First-principles data

compound	space group	system	functional	remark	result
ZnHgS<sub>2</sub>	P-4m2, tetragonal	La atom occupying a Hg lattice site, in the growth that favours it most	r²SCAN with HSE06 band edges	-	formation energy with Fermi level at valence band top (charge +1) 0.39 eV; formation energy with Fermi level at valence band top (charge 0) 1.92 eV
TiLiF<sub>5</sub>	C2/c, monoclinic	Ga atom occupying a Ti lattice site	r²SCAN with HSE06 band edges	further charges may be stable	transition level above valence band (0/-1) 3.25 eV; transition level below conduction band (0/-1) 3.12 eV
Lu0.75Bi0.25VO4	I41/amd	random alloy	HSE06	-	calculated band gap 4.1 eV
AlK<sub>3</sub>P<sub>2</sub>	P-1, triclinic	native P interstitial	r²SCAN+rVV10 with HSE06 band edges	further charges may be stable	transition level above valence band (0/-1) 0.79 eV; transition level below conduction band (0/-1) 0.61 eV